First-principles data

r2SCAN ΔSCF on r2SCAN+rVV10 geometries run on clean Co(0001), surface Co atom (bonded to 9 Co, and to Si of the adsorbate; level with the adsorbate-free surface's top heavy atom) beside reacted SiI4 (split into Si (on Co) and 4 × I (on Co)), at a coverage of 1.19/nm² (remark: its lab check passed, but had no case like this; other products may be lower; about the mean of a spin-split line) finished: ΔEB(Co 2p3/2) relative to the substrate line = -0.05 eV, Co 2p3/2 BE shift from the substrate line (initial-state part only) = -0.11 eV, relaxation contribution to the Co 2p3/2 chemical shift with respect to the substrate peak = 0.06 eV